We ran r²SCAN on PdPt3Ag2 in P-3m1 and found that its states at the Fermi level per eV per atom of its element (Pd 4d) is 1.26, its states at the Fermi level per eV per atom of its element (Pt 5d) is 0.72 and its states at the Fermi level per eV per atom of its element (Ag 4d) is 0.050.
When Fe4ZnCu3O12 in Im-3, #204 is calculated with r2SCAN+U, the states at the Fermi level per eV per atom of its element (Cu 3d) is 0.031, the states at the Fermi level per eV per atom of its element (Zn 3d) is 0.00, the states at the Fermi level per eV per atom of its element (Fe 3d) is 0.089 and the states at the Fermi level per eV per atom of its element (O 2p) is 0.095.
When Ga6FeTb4Ge6 in Im-3m, #229 is calculated with r²SCAN, the states at the Fermi level per eV per atom of its element (Tb 5d) is 0.34, the states at the Fermi level per eV per atom of its element (Fe 3d) is 0.77, the states at the Fermi level per eV per atom of its element (Ga 4s) is 0.064, the states at the Fermi level per eV per atom of its element (Ga 4p) is 0.16, the states at the Fermi level per eV per atom of its element (Ge 4s) is 0.052 and the states at the Fermi level per eV per atom of its element (Ge 4p) is 0.23.
We ran r²SCAN on Au2V2Nb in I4/mmm, #139 and found that its states at the Fermi level per eV per atom of its element (Nb 4d) is 0.71, its states at the Fermi level per eV per atom of its element (V 3d) is 0.72 and its states at the Fermi level per eV per atom of its element (Au 5d) is 0.085.
When Al6AuBa in P4/mmm, #123 is calculated with r²SCAN, the states at the Fermi level per eV per atom of its element (Ba 5d) is 0.25, the states at the Fermi level per eV per atom of its element (Au 5d) is 0.032 and the states at the Fermi level per eV per atom of its element (Al 3p) is 0.21.
We ran r²SCAN on Ni3Sr2Ge2 in Pmma, #51 and found that its states at the Fermi level per eV per atom of its element (Sr 4d) is 0.31, its states at the Fermi level per eV per atom of its element (Ni 3d) is 0.77, its states at the Fermi level per eV per atom of its element (Ge 4s) is 0.017 and its states at the Fermi level per eV per atom of its element (Ge 4p) is 0.47.
When Rh5Ir4Pt in P4/mmm is calculated with r²SCAN, the states at the Fermi level per eV per atom of its element (Rh 4d) is 1.10, the states at the Fermi level per eV per atom of its element (Ir 5d) is 1.02 and the states at the Fermi level per eV per atom of its element (Pt 5d) is 0.82.
We ran r²SCAN on Ca8PdAu2 in C2/m and found that its states at the Fermi level per eV per atom of its element (Ca 3d) is 0.46, its states at the Fermi level per eV per atom of its element (Pd 4d) is 0.044 and its states at the Fermi level per eV per atom of its element (Au 5d) is 0.026.
When Ga3Ni4Sr2 in Cmce, #64 is calculated with r²SCAN, the states at the Fermi level per eV per atom of its element (Sr 4d) is 0.35, the states at the Fermi level per eV per atom of its element (Ni 3d) is 0.52, the states at the Fermi level per eV per atom of its element (Ga 4s) is 0.054 and the states at the Fermi level per eV per atom of its element (Ga 4p) is 0.41.
When SnPt2Ge2 in C2/m, #12 is calculated with r²SCAN, the states at the Fermi level per eV per atom of its element (Pt 5d) is 0.23, the states at the Fermi level per eV per atom of its element (Sn 5s) is 0.079, the states at the Fermi level per eV per atom of its element (Sn 5p) is 0.48, the states at the Fermi level per eV per atom of its element (Ge 4s) is 0.10 and the states at the Fermi level per eV per atom of its element (Ge 4p) is 0.22.
When Ru2MnHf in Fm-3m, #225 is calculated with r²SCAN, the states at the Fermi level per eV per atom of its element (Hf 5d) is 0.33, the states at the Fermi level per eV per atom of its element (Mn 3d) is 0.39 and the states at the Fermi level per eV per atom of its element (Ru 4d) is 0.69.
When ZrPdSrS3 in P2_1/m, #11 is calculated with r²SCAN, the states at the Fermi level per eV per atom of its element (Sr 4d) is 0.058, the states at the Fermi level per eV per atom of its element (Pd 4d) is 0.24, the states at the Fermi level per eV per atom of its element (Zr 4d) is 0.21 and the states at the Fermi level per eV per atom of its element (S 3p) is 0.073.
When MoTaTi2 in F-43m, #216 is calculated with r²SCAN, the states at the Fermi level per eV per atom of its element (Ti 3d) is 0.92, the states at the Fermi level per eV per atom of its element (Ta 5d) is 0.72 and the states at the Fermi level per eV per atom of its element (Mo 4d) is 0.73.
We ran r²SCAN on Pt2Sr3Ge4 in C2/m, #12 and found that its states at the Fermi level per eV per atom of its element (Sr 4d) is 0.24, its states at the Fermi level per eV per atom of its element (Pt 5d) is 0.21, its states at the Fermi level per eV per atom of its element (Ge 4s) is 0.036 and its states at the Fermi level per eV per atom of its element (Ge 4p) is 0.31.
We ran r²SCAN on AuY8Ge5 in I-4, #82 and found that its states at the Fermi level per eV per atom of its element (Y 4d) is 0.66, its states at the Fermi level per eV per atom of its element (Au 5d) is 0.036, its states at the Fermi level per eV per atom of its element (Ge 4s) is 0.011 and its states at the Fermi level per eV per atom of its element (Ge 4p) is 0.12.
When ZnRuCo2N in P4/mmm, #123 is calculated with r²SCAN, the states at the Fermi level per eV per atom of its element (Co 3d) is 0.59, the states at the Fermi level per eV per atom of its element (Ru 4d) is 0.74, the states at the Fermi level per eV per atom of its element (Zn 3d) is 0.004 and the states at the Fermi level per eV per atom of its element (N 2p) is 0.16.